We ran PBE on a 2D sheet of WMoS2Te2 and found that its hole mass (harmonic mean over directions) is 4.384 m_e.
When Mg3SeO6 (space group R-3) is calculated with rSCAN (remark: doubtful), the hole mass (harmonic mean over directions) is 3.860 m_e.
We ran LDA on GaAlSbAs (space group #8) and found that its hole mass (harmonic mean over directions) is 0.068 m_e.
When a 2D sheet of MoSSe (space group #12) (1 layer) is calculated with BLYP, the hole mass (harmonic mean over directions) is 0.670 m_e.
We ran PBEsol on ScLaBiFeO6 (space group #146) (remark: not the ground state; doubtful) and found that its hole mass (harmonic mean over directions) is 3.285 m_e and its energy of mixing from ScBi2FeO6 and ScLa2FeO6 in the R3 structure is 4.599 meV/atom.
When a 2D sheet of Pb3GeSe4 is calculated with PBE, the hole mass (harmonic mean over directions) is 0.246 m_e and the energy of mixing from GeSe and PbSe as such sheets is 15.80 meV/atom.
We ran PBEsol on ScInGaAlSe6 (space group #146) and found that its hole mass (harmonic mean over directions) is 0.799 m_e and its energy of mixing from In2GaAlSe6 and Sc2GaAlSe6 in the R3 structure is -0.894 meV/atom.
We ran rev-vdW-DF2 on a 2D sheet of SnGeSe2 (space group #11) (3 layers) and found that its hole mass (harmonic mean over directions) is 0.264 m_e.
When a 2D sheet of Hf2ZrS2Se4 (space group #8) (1 layer) is calculated with PBE+D3(BJ), the hole mass (harmonic mean over directions) is 0.181 m_e.
When Si2GeO6 (space group #21) is calculated with PBE (remark: doubtful), the hole mass (harmonic mean over directions) is 3.178 m_e.
When In4TeSSe2 (space group #8) is calculated with r²SCAN+D3(BJ), the hole mass (harmonic mean over directions) is 0.183 m_e.
When a 2D sheet of InSbSe3 (space group #160) (2 layers) is calculated with LDA, the hole mass (harmonic mean over directions) is 0.400 m_e.
When Al3InGa4Sb8 (space group P1) is calculated with r2SCAN, the hole mass (harmonic mean over directions) is 0.134 m_e.
We ran r2SCAN on a 2D sheet of Cr2ICl2Br3 (remark: doubtful) and found that its hole mass (harmonic mean over directions) is 6.024 m_e.
We ran PBE+D3(BJ) on a 2D sheet of SnPtSSe3 (space group #6) (2 layers) and found that its hole mass (harmonic mean over directions) is 0.406 m_e.
We ran PBE on Hf2SiGeO8 (space group #65) and found that its hole mass (harmonic mean over directions) is 1.820 m_e, its shear modulus (Hill average) is 118.0 GPa, its Young's modulus (Hill average) is 300.4 GPa, its highest zone-centre vibration of the computed cell is 799.0 cm⁻¹, its Poisson's ratio (Hill average) is 0.273 and its longitudinal speed of sound in a polycrystal is 7.116 km/s.
When magnesium metasilicate (space group #12) is calculated with LDA, the hole mass (harmonic mean over directions) is 2.563 m_e.
We ran LDA on a sheet of BN (space group P-6m2) (5 layers) and found that its hole mass (harmonic mean over directions) is 1.815 m_e.
When a 2D sheet of HZO (space group #12) (1 layer) is calculated with rev-vdW-DF2 (remark: doubtful), the hole mass (harmonic mean over directions) is 1.835 m_e.
When Li4TeSeO8 (space group #38) is calculated with PBEsol (remark: doubtful), the hole mass (harmonic mean over directions) is 2.449 m_e.
We ran r2SCAN on Y2Sc3AlN6 (yttrium scandium aluminum nitride) (space group #12) and found that its hole mass (harmonic mean over directions) is 0.406 m_e, its shear modulus (Hill average) is 131.5 GPa and its Young's modulus (Hill average) is 322.5 GPa.
We ran LDA on LaYSc2O6 (space group Pmn21) (remark: doubtful) and found that its hole mass (harmonic mean over directions) is 1.010 m_e.
We ran PBE+D3(BJ) on a sheet of BiSbSeTe2 (space group R3m) (2 layers) (remark: doubtful: differences from other cells or methods may come from unequal k-meshes, smearings or other settings) and found that its hole mass (harmonic mean over directions) is 0.245 m_e.
We ran PBE+D3(BJ) on a 2D sheet of 4H-tin(IV) sulfide (1 layer) and found that its hole mass (harmonic mean over directions) is 0.475 m_e.